Computed values

DFT (r2SCAN) gives YCI in C2/m (r2SCAN structure, axes b < a < c) (remark: without dispersion, so weakly bound layers or chains may lie too far apart) a mean Fermi velocity of 5.53 ×10⁵ m/s.
DFT (PBEsol) gives Rh in Fm-3m, #225 (in tension along [110], other stresses relaxed) a true tensile stress (at 1% tensile strain) of 4.38 GPa, a true tensile stress (at 2.5% tensile strain) of 10.0 GPa, a true tensile stress (at 5% tensile strain) of 17.1 GPa, a true tensile stress (at 7.5% tensile strain) of 21.1 GPa, a true tensile stress (at 8.8% tensile strain) of 22.0 GPa and a true tensile stress (at 10% tensile strain) of 22.3 GPa.